Relaxed structures from a DFT study of an As vacancy near the interface of Al2O3 on As-terminated GaAs(001)

They can include metastable forms and reference structures, such as a clean host or a free molecule. Learned potentials proposed many of the starting structures, and made any amorphous part.

A periodic cell (Al56As55Ga48H4O78, charge -3), relaxed in HSE06:
241
Lattice="11.3358 0 0 0 11.3358 0 -0.0883 -0.3394 31.3893" pbc="T T T"
As 9.643 3.474 0.05
As 3.649 3.562 0.252
As 1.158 6.545 0.275
As 7.538 7.303 0.305
As 0.871 0.373 0.381
H 0.088 5.485 0.486
As 10.327 10.012 0.538
As 4.867 10.129 0.728
As 6.561 0.564 0.928
Ga 8.585 5.274 1.401
Ga 11.176 2.513 1.633
Ga 5.385 2.678 1.748
Ga 2.718 5.274 1.714
Ga 0.052 8.047 1.824
Ga 5.905 8.149 1.886
Ga 2.767 10.99 1.888
Ga 8.586 10.919 2.087
As 7.096 3.942 3.018
As 4.258 6.713 3.089
As 9.855 6.654 3.135
As 1.342 3.826 3.175
As 4.145 1.14 3.282
As 9.961 1.134 3.309
As 1.457 9.46 3.268
As 7.16 9.507 3.463
Ga 5.678 5.285 4.536
Ga 8.432 2.538 4.612
Ga 11.288 5.265 4.594
Ga 2.738 2.504 4.712
Ga 2.884 8.043 4.661
Ga 8.57 8.01 4.747
Ga 0.026 10.941 4.668
Ga 5.624 11.007 4.69
As 4.265 3.893 6.035
As 1.417 6.643 6.045
As 1.412 1.006 6.116
As 7.081 1.073 6.065
As 9.882 3.884 6.07
As 7.071 6.628 6.081
As 4.246 9.521 6.077
As 9.971 9.501 6.09
Ga 11.304 2.43 7.497
Ga 5.656 2.466 7.507
Ga 2.845 5.261 7.503
Ga 0.045 8.083 7.518
Ga 5.687 8.097 7.491
Ga 8.513 10.937 7.482
Ga 8.487 5.252 7.555
Ga 2.84 10.923 7.55
As 4.279 1.016 8.934
As 9.926 0.997 8.92
As 1.426 3.82 8.9
As 4.279 6.675 8.902
As 9.933 6.686 8.928
As 7.11 9.505 8.901
As 7.082 3.823 8.964
As 1.442 9.482 8.959
Ga 0.018 5.241 10.342
Ga 2.84 2.415 10.378
Ga 8.519 2.389 10.388
Ga 5.672 5.267 10.381
Ga 2.888 8.061 10.376
Ga 8.509 8.093 10.385
Ga -0.001 10.903 10.38
Ga 5.715 10.922 10.366
As 1.486 6.602 11.747
As 7.165 0.932 11.814
As 1.431 0.978 11.775
As 4.251 3.858 11.787
As 9.91 3.864 11.754
As 7.09 6.668 11.805
As 4.308 9.486 11.764
As 9.918 9.494 11.808
Ga 5.74 2.428 13.134
Ga 0.028 7.995 13.127
Ga -0.005 2.444 13.159
Ga 2.888 10.886 13.206
Ga 2.821 5.216 13.325
Ga 8.531 5.279 13.276
Ga 5.704 8.1 13.274
Ga 8.535 10.844 13.398
As 4.354 1.01 14.517
As 1.469 9.367 14.521
As 10.022 1.042 14.637
As 10.049 6.634 14.621
As 1.441 3.686 14.672
As 7.129 3.771 14.651
As 4.283 6.682 14.723
As 7.16 9.308 14.813
Ga 5.292 4.786 15.947
Ga 0.202 10.881 15.947
Ga 5.72 10.935 15.991
Ga 3.006 2.34 16.112
Ga -0.03 5.048 16.115
Ga 8.562 2.368 16.185
Ga 2.7 7.969 16.174
Ga 8.793 7.926 16.379
As 9.615 10.127 17.105
As 3.736 10.052 17.256
As 1.943 0.487 17.415
As 7.058 0.929 17.562
As 3.959 3.923 17.635
As 9.761 3.888 17.632
As 1.299 6.492 17.63
H 5.97 2.003 17.722
H 0.206 7.554 17.677
Al 8.556 6.042 18.074
Al 10.04 9.874 19.393
O 9.58 6.244 19.62
Al 4.228 10.323 19.629
O 5.282 0.413 20.034
Al 7.027 6.288 20.023
O 10.955 8.385 19.988
O 8.392 10.17 20.087
Al 7.241 0.197 20.185
O 2.537 10.495 20.221
O 2.641 2.08 20.265
O 2.388 7.673 20.257
Al 1.422 0.665 20.375
Al 1.516 6.039 20.402
Al 1.256 9.162 20.398
O 0.023 10.722 20.41
O 8.176 1.742 20.503
Al 4.367 1.864 20.5
O 0.187 2.034 20.528
O 5.417 3.288 20.491
O 0.271 4.726 20.512
O 5.213 6.206 20.53
O 5.009 9.045 20.493
O 2.769 4.752 20.689
Al 4.132 7.602 20.727
Al 1.438 3.385 20.842
O 7.82 4.753 20.761
Al 9.77 4.874 20.78
Al 7.152 3.178 20.909
Al 9.636 7.511 20.94
O 7.798 7.668 20.908
Al 4.479 4.71 21.124
Al 9.92 1.751 21.213
Al 7.814 9.265 21.744
O 9.621 3.34 21.995
O 7.178 10.983 22.047
O 9.844 6.128 22.114
O 9.582 9.012 22.126
O 1.071 9.149 22.165
O 1.667 0.68 22.268
O 4.336 1.641 22.302
O 1.329 6.43 22.306
Al 10.92 10.222 22.302
O 10.091 0.504 22.453
O 3.814 7.645 22.483
O 6.936 2.844 22.658
O 1.417 3.506 22.789
O 4.722 4.466 22.838
Al 2.093 7.928 22.889
Al 3.286 0.391 22.977
O 6.671 8.633 23.163
Al 4.919 8.864 23.165
O 3.88 10.193 23.229
Al 5.351 2.574 23.419
Al 8.526 3.109 23.369
Al 1.304 1.893 23.509
Al 1.276 5.153 23.493
Al 7.487 0.281 23.672
Al 9.522 5.983 23.791
O 11.163 10.403 24.127
O 8.608 1.61 24.221
O 8.483 4.567 24.321
Al 10.013 0.472 24.445
O 5.971 0.909 24.35
O 8.737 7.412 24.414
O 2.698 1.22 24.459
Al 4.536 5.055 24.528
O 11.089 5.405 24.538
O 2.692 5.607 24.5
O 8.628 10.491 24.534
O -0.062 1.868 24.57
O 1.996 8.412 24.606
Al 6.684 7.726 24.764
O 4.946 3.335 24.935
O 4.925 8.3 24.89
O 6.249 5.975 24.975
Al 9.09 8.939 25.239
Al 0.753 9.515 25.26
Al 3.456 9.047 25.668
Al 7.485 4.96 25.775
Al 5.591 0.372 25.983
O 4.216 10.623 26.033
Al 2.825 0.56 26.116
Al 2.662 6.096 26.247
O 7.572 8.549 26.218
O 10.707 8.794 26.211
Al -0.023 2.026 26.328
Al 10.819 5.12 26.314
O 1.869 10.363 26.255
O 4.061 5.064 26.418
O 10.288 0.595 26.503
O 9.019 5.626 26.587
Al 4.709 3.433 26.687
O 4.454 1.558 26.817
O 1.684 1.865 26.815
O 6.959 0.084 26.935
O 10.661 3.514 26.943
O 6.537 3.917 26.931
O 1.073 5.683 26.905
O 3.139 7.723 26.883
Al 7.739 8.44 27.936
Al 11.129 8.752 28.007
Al 10.335 0.388 28.253
O 3.768 3.195 28.398
Al 8.859 5.66 28.36
Al 1.706 2.381 28.542
O 7.464 6.776 28.474
Al 6.94 0.175 28.637
O 1.026 7.671 28.624
O 9.433 8.663 28.563
O 0.203 10.398 28.621
Al 4.446 1.435 28.699
Al 6.797 3.62 28.688
Al 2.954 7.747 28.668
O 11.204 1.826 28.774
O 10.539 5.526 28.789
Al 1.031 5.785 28.82
O 8.466 4.044 28.87
O 5.149 -0.193 29.031
O 6.236 1.975 28.966
O 2.891 5.954 29.042
O 8.812 0.066 29.103
O 2.661 0.931 29.069
Al 10.578 3.598 29.084
O 1.101 3.942 29.11
O 4.853 7.83 29.239
O 7.14 9.561 29.192
O 2.94 9.459 29.334
O 5.649 4.914 29.363
Al 1.751 10.779 29.527
Al 3.887 4.542 29.588
Al 6.122 6.615 29.696
Al 4.744 9.573 29.708
Al 8.83 9.769 29.9
H 6.873 0.382 30.866

A periodic cell (Al56As55Ga48H4O78, charge +1), relaxed in HSE06:
241
Lattice="11.3358 0 0 0 11.3358 0 -0.0883 -0.3394 31.3893" pbc="T T T"
As 9.624 3.476 0.031
As 3.612 3.512 0.274
As 1.097 6.507 0.253
As 7.565 7.358 0.302
As 0.866 0.418 0.376
H 0.036 5.46 0.546
As 10.345 10.053 0.566
As 4.864 10.175 0.741
As 6.564 0.598 0.91
Ga 8.593 5.317 1.368
Ga 11.17 2.56 1.618
Ga 5.387 2.698 1.733
Ga 2.713 5.295 1.675
Ga 0.045 8.091 1.779
Ga 5.907 8.202 1.87
Ga 2.758 11.045 1.872
Ga 8.58 10.97 2.072
As 7.075 4.01 2.963
As 4.237 6.77 3.027
As 1.32 3.89 3.144
As 9.843 6.716 3.092
As 1.44 9.51 3.224
As 4.127 1.195 3.259
As 9.939 1.2 3.279
As 7.144 9.574 3.441
Ga 8.402 2.62 4.54
Ga 11.269 5.345 4.534
Ga 5.654 5.357 4.464
Ga 2.868 8.108 4.591
Ga 0.005 11.004 4.601
Ga 5.601 11.079 4.635
Ga 2.716 2.574 4.657
Ga 8.557 8.079 4.691
As 1.366 1.095 6.048
As 7.04 1.173 5.995
As 4.228 3.987 5.968
As 9.833 3.987 5.991
As 1.382 6.739 5.977
As 7.026 6.723 6.008
As 4.203 9.609 6.004
As 9.934 9.594 6.03
Ga 11.247 2.541 7.377
Ga 5.615 2.569 7.413
Ga 2.802 5.363 7.402
Ga 0.014 8.187 7.425
Ga 5.641 8.204 7.386
Ga 2.797 11.02 7.445
Ga 8.47 11.05 7.376
Ga 8.445 5.365 7.453
As 4.214 1.129 8.837
As 9.86 1.14 8.815
As 1.347 3.944 8.789
As 4.207 6.809 8.8
As 9.885 6.806 8.835
As 7.05 9.634 8.793
As 7.023 3.961 8.865
As 1.384 9.612 8.87
Ga 2.743 2.534 10.209
Ga 8.458 2.547 10.248
Ga 5.608 5.421 10.23
Ga 11.299 5.37 10.225
Ga 8.463 8.243 10.227
Ga 5.649 11.042 10.231
Ga 11.273 11.063 10.226
Ga 2.811 8.185 10.251
As 4.122 4.022 11.591
As 7.038 6.828 11.648
As 4.23 9.609 11.649
As 1.351 1.129 11.664
As 7.066 1.122 11.663
As 9.852 4.004 11.663
As 1.393 6.758 11.664
As 9.84 9.689 11.651
Ga 5.579 2.615 12.886
Ga 11.248 2.569 13.046
Ga 11.28 8.227 12.954
Ga 2.789 11.008 13.028
Ga 8.461 5.464 13.095
Ga 5.673 8.25 13.092
Ga 2.782 5.364 13.153
Ga 8.471 11.087 13.164
As 4.263 1.174 14.327
As 6.952 3.958 14.376
As 9.88 6.943 14.444
As 1.388 9.536 14.408
As 9.934 1.193 14.559
As 1.292 3.955 14.579
As 4.273 6.796 14.554
As 7.026 9.653 14.558
Ga 2.523 2.15 15.65
Ga 5.633 -0.143 15.863
Ga 8.29 2.502 15.902
As 5.431 5.1 15.939
Ga 11.199 5.517 15.908
Ga 0.065 10.961 15.89
Ga 2.669 8.114 15.968
Ga 8.537 8.346 16.025
Ga 7.323 6.402 16.908
As 9.338 4.367 17.071
As 3.714 10.188 17.106
As 9.527 10.245 17.188
As 1.897 0.561 17.376
As 1.427 6.579 17.449
As 6.938 1.172 17.478
H 5.821 2.235 17.574
H 0.437 7.674 17.805
Al 8.433 5.369 18.984
Al 10.041 9.804 19.453
Al 4.29 10.183 19.476
O 9.752 6.078 19.848
Al 6.499 7.198 19.769
O 5.121 8.618 19.927
O 10.892 8.307 20.03
O 5.377 0.206 20.124
O 8.413 10.088 20.174
O 2.614 10.271 20.165
O 2.756 1.906 20.293
O 2.277 7.465 20.27
O 8.189 4.302 20.386
Al 1.217 9.026 20.419
O 0.106 10.611 20.423
Al 7.287 0.055 20.453
Al 1.511 0.509 20.495
O 5.488 3.17 20.458
O 5.135 6.163 20.478
O 8.268 1.545 20.608
Al 4.47 1.7 20.622
O 0.281 1.905 20.619
O 0.374 4.559 20.644
Al 1.579 5.852 20.714
Al 3.992 7.501 20.709
O 2.866 4.596 20.753
Al 7.238 2.984 20.906
O 7.778 7.693 20.888
Al 1.559 3.208 20.977
Al 9.944 4.717 21.064
Al 9.643 7.399 21.054
Al 4.594 4.619 21.184
Al 10.018 1.606 21.339
Al 7.892 9.171 21.96
O 9.746 3.197 22.145
O 9.632 8.867 22.234
O 1.097 9.007 22.194
O 7.243 10.86 22.217
O 1.798 0.569 22.333
O 9.808 6.018 22.292
O 4.43 1.621 22.386
O 3.817 7.673 22.445
Al 10.973 10.074 22.441
O 10.18 0.347 22.531
O 1.385 6.293 22.475
O 7.029 2.816 22.666
O 1.511 3.39 22.906
O 4.852 4.454 22.887
Al 2.113 7.841 23.014
O 4.172 10.187 22.969
Al 3.427 0.326 23.076
O 6.699 8.479 23.23
Al 4.957 8.756 23.317
Al 5.466 2.521 23.508
Al 8.598 2.996 23.48
Al 1.375 1.756 23.62
Al 1.331 5.02 23.71
Al 7.55 0.171 23.85
Al 9.558 5.878 24.006
O 11.256 10.297 24.228
O 8.679 1.487 24.293
O 6.037 0.884 24.418
O 8.502 4.449 24.41
O 2.77 1.084 24.536
O 8.758 7.343 24.51
Al 10.092 0.355 24.6
Al 4.615 4.999 24.619
O 2.779 5.562 24.599
O 8.704 10.36 24.619
O -0.002 1.758 24.656
O 11.139 5.317 24.699
O 2.086 8.417 24.675
Al 6.75 7.615 24.874
O 4.966 3.266 24.986
O 6.298 5.881 25.045
O 4.94 8.19 24.98
Al 9.133 8.83 25.395
Al 0.811 9.445 25.421
Al 3.494 8.964 25.835
Al 7.505 4.842 25.87
O 4.273 10.551 25.975
Al 5.624 0.323 26.052
Al 2.879 0.492 26.224
O 7.581 8.481 26.303
O 10.754 8.695 26.316
Al 0.01 1.939 26.441
Al 2.755 5.996 26.39
O 1.953 10.272 26.407
O 10.335 0.469 26.54
O 4.164 4.996 26.496
Al 10.859 5.079 26.546
O 9.007 5.573 26.613
Al 4.744 3.346 26.761
O 4.472 1.472 26.87
O 1.734 1.814 26.855
O 7.018 0.026 26.953
O 10.64 3.421 27.003
O 6.562 3.794 26.992
O 1.178 5.568 26.991
O 3.183 7.64 26.987
Al 7.727 8.368 28.027
Al 11.136 8.646 28.138
Al 10.352 0.271 28.31
O 3.791 3.123 28.441
Al 8.848 5.618 28.391
O 7.441 6.699 28.504
Al 1.748 2.32 28.598
O 10.574 5.484 28.631
O 9.424 8.573 28.643
Al 6.965 0.102 28.668
O 11.232 1.729 28.744
O 1.064 7.586 28.701
O 0.221 10.301 28.685
Al 4.468 1.365 28.773
Al 6.825 3.542 28.764
Al 2.98 7.676 28.778
O 8.492 3.996 28.888
Al 1.076 5.707 28.923
O 5.162 -0.272 28.999
O 6.255 1.897 29.014
O 8.821 -0.022 29.137
O 2.69 0.858 29.1
Al 10.572 3.499 29.07
O 2.935 5.872 29.103
O 1.087 3.86 29.159
O 7.124 9.508 29.245
O 4.86 7.766 29.303
O 5.683 4.834 29.431
O 2.96 9.396 29.396
Al 3.924 4.463 29.65
Al 1.772 10.714 29.58
Al 4.775 9.52 29.749
Al 6.123 6.549 29.756
Al 8.809 9.693 29.986
H 6.855 0.423 30.846

A periodic cell (Al56As56Ga48H4O78), relaxed in r2SCAN:
242
Lattice="11.3358 0 0 0 11.3358 0 -0.0883 -0.3394 31.3893" pbc="T T T"
As 9.574 3.426 0.192
As 3.637 3.538 0.27
As 1.157 6.556 0.311
As 7.515 7.284 0.34
As 0.861 0.391 0.397
H 0.086 5.498 0.516
As 10.308 10.013 0.555
As 4.843 10.133 0.734
As 6.55 0.572 0.934
Ga 8.538 5.285 1.476
Ga 11.169 2.485 1.711
Ga 2.708 5.26 1.726
Ga 5.364 2.666 1.767
Ga 0.028 8.055 1.848
Ga 5.875 8.156 1.896
Ga 2.747 10.996 1.902
Ga 8.562 10.917 2.094
As 7.053 3.938 3.055
As 4.23 6.714 3.095
As 1.327 3.832 3.198
As 9.832 6.667 3.165
As 4.119 1.14 3.302
As 9.923 1.116 3.345
As 1.43 9.469 3.284
As 7.13 9.512 3.47
Ga 5.636 5.294 4.544
Ga 8.399 2.535 4.621
Ga 11.262 5.268 4.598
Ga 2.712 2.505 4.719
Ga 2.85 8.043 4.653
Ga -0.008 10.935 4.682
Ga 5.596 11.006 4.689
Ga 8.528 8.021 4.752
As 4.225 3.903 6.043
As 1.382 6.651 6.046
As 1.37 1.019 6.117
As 7.044 1.073 6.068
As 9.849 3.889 6.067
As 7.02 6.646 6.084
As 4.206 9.526 6.069
As 9.924 9.509 6.099
Ga 11.264 2.443 7.483
Ga 5.619 2.469 7.479
Ga 2.8 5.27 7.488
Ga 8.444 5.264 7.514
Ga -0.002 8.088 7.491
Ga 5.626 8.107 7.48
Ga 2.798 10.931 7.516
Ga 8.469 10.946 7.477
As 4.228 1.027 8.904
As 9.88 1.018 8.914
As 1.378 3.839 8.896
As 7.039 3.844 8.925
As 4.207 6.696 8.904
As 9.882 6.691 8.899
As 1.387 9.5 8.923
As 7.047 9.517 8.894
Ga 2.805 2.43 10.328
Ga 8.472 2.434 10.335
Ga 5.622 5.273 10.315
Ga 11.298 5.266 10.304
Ga 2.784 8.079 10.343
Ga 8.447 8.085 10.324
Ga 5.639 10.935 10.324
Ga 11.301 10.921 10.328
As 1.411 0.985 11.737
As 7.072 1.008 11.74
As 4.207 3.886 11.741
As 9.877 3.887 11.736
As 4.21 9.496 11.728
As 9.864 9.494 11.73
As 1.373 6.642 11.76
As 7.046 6.643 11.761
Ga 0.005 2.47 13.077
Ga 5.679 2.49 13.104
Ga 5.577 8.036 13.134
Ga 11.236 8.032 13.137
Ga 2.786 5.25 13.229
Ga 8.461 5.252 13.24
Ga 2.825 10.894 13.188
Ga 8.477 10.912 13.168
As 4.304 1.058 14.479
As 9.937 1.074 14.464
As 1.326 9.415 14.531
As 6.988 9.445 14.515
As 1.388 3.78 14.603
As 7.065 3.798 14.658
As 4.191 6.696 14.672
As 9.887 6.663 14.681
Ga 0.063 11.034 15.849
Ga 5.702 10.982 15.911
Ga 2.878 2.361 15.979
Ga 5.532 5.147 16.045
Ga 8.398 8.124 16.02
Ga 8.563 2.356 16.054
Ga 11.257 5.098 16.071
Ga 2.637 8.02 16.096
As 3.687 10.119 17.148
As 9.439 10.122 17.121
As 1.831 0.549 17.377
As 7.544 0.456 17.427
As 10.073 3.537 17.519
As 4.172 3.766 17.516
As 7.014 6.648 17.493
H 5.274 2.7 17.593
As 1.341 6.459 17.575
H 0.255 7.496 17.778
Al 8.69 5.208 18.575
Al 10.034 9.913 19.437
Al 4.276 10.311 19.477
O 9.751 6.144 19.63
Al 6.404 7.43 19.702
O 10.892 8.401 19.914
O 5.362 0.363 20.022
O 5.12 8.794 20.016
O 2.742 2.026 20.232
O 8.189 4.387 20.158
O 2.296 7.632 20.188
O 8.442 10.178 20.16
O 2.619 10.395 20.168
Al 7.277 0.15 20.307
O 0.095 10.706 20.335
Al 1.509 0.618 20.396
O 5.506 3.299 20.437
Al 1.55 5.968 20.444
O 5.137 6.306 20.425
Al 1.228 9.144 20.351
Al 4.462 1.851 20.536
O 8.239 1.643 20.552
O 0.274 1.99 20.602
O 0.351 4.644 20.556
O 2.851 4.726 20.682
Al 3.974 7.621 20.695
Al 7.258 3.122 20.841
O 7.76 7.785 20.754
Al 1.549 3.323 20.883
Al 9.908 4.785 20.882
Al 9.601 7.45 20.861
Al 4.579 4.748 21.099
Al 9.994 1.692 21.271
Al 7.883 9.25 21.869
O 9.701 3.299 22.054
O 9.723 6.092 22.107
O 9.619 8.9 22.134
O 1.076 9.104 22.124
O 7.194 10.935 22.117
O 1.81 0.635 22.253
O 4.427 1.726 22.311
O 1.363 6.395 22.306
O 10.135 0.392 22.444
O 3.793 7.747 22.428
Al 10.935 10.12 22.372
O 7.024 2.97 22.614
O 1.519 3.476 22.815
O 4.819 4.576 22.824
Al 2.071 7.91 22.933
O 4.199 10.278 22.928
Al 3.44 0.414 22.993
O 6.696 8.53 23.16
Al 4.955 8.827 23.262
Al 5.45 2.646 23.43
Al 8.594 3.103 23.425
Al 1.394 1.837 23.504
Al 1.335 5.128 23.531
Al 7.507 0.254 23.743
Al 9.537 5.996 23.822
O 8.655 1.567 24.199
O 11.185 10.315 24.164
O 6.015 0.979 24.354
O 8.533 4.563 24.367
O 8.758 7.421 24.449
Al 10.052 0.409 24.482
O 2.774 1.172 24.466
O -0.002 1.758 24.5
O 11.134 5.466 24.505
O 2.73 5.656 24.524
O 8.646 10.433 24.545
Al 4.59 5.097 24.563
O 2.057 8.481 24.607
Al 6.743 7.688 24.822
O 4.961 3.364 24.931
O 4.932 8.258 24.933
O 6.303 5.956 25.022
Al 9.121 8.915 25.339
Al 0.783 9.507 25.356
Al 7.54 4.939 25.844
Al 3.471 9.025 25.775
O 4.254 10.615 25.924
Al 5.607 0.396 25.983
Al 2.859 0.562 26.15
Al -0.004 2.005 26.257
Al 10.843 5.114 26.282
Al 2.677 6.064 26.319
O 7.581 8.531 26.271
O 10.734 8.773 26.278
O 1.922 10.345 26.338
O 4.101 5.072 26.439
O 10.32 0.549 26.464
O 9.062 5.654 26.635
Al 4.729 3.431 26.71
O 10.638 3.487 26.674
O 4.45 1.543 26.814
O 1.682 1.852 26.807
O 6.983 0.083 26.914
O 1.072 5.659 26.944
O 3.129 7.704 26.935
O 6.567 3.885 26.956
Al 7.73 8.401 27.999
Al 11.124 8.739 28.092
Al 10.317 0.398 28.24
O 3.792 3.191 28.395
Al 8.885 5.63 28.415
Al 1.637 2.363 28.546
O 7.465 6.732 28.511
Al 6.931 0.165 28.63
O 9.42 8.647 28.611
O 0.193 10.41 28.64
Al 4.428 1.432 28.725
Al 6.814 3.59 28.73
O 1.02 7.646 28.678
Al 2.949 7.723 28.735
O 11.132 1.874 28.758
O 8.491 4.002 28.915
O 10.541 5.47 28.914
Al 1.022 5.754 28.883
O 5.126 -0.215 28.986
O 6.233 1.947 28.976
O 8.798 0.062 29.089
O 2.634 0.932 29.065
O 2.89 5.918 29.053
O 1.086 3.912 29.192
O 7.118 9.556 29.218
O 4.849 7.806 29.264
Al 10.548 3.592 29.386
O 5.657 4.88 29.388
O 2.936 9.449 29.354
Al 3.893 4.511 29.616
Al 1.748 10.772 29.555
Al 6.115 6.58 29.735
Al 4.753 9.562 29.721
Al 8.815 9.785 29.931
H 6.847 0.398 30.867
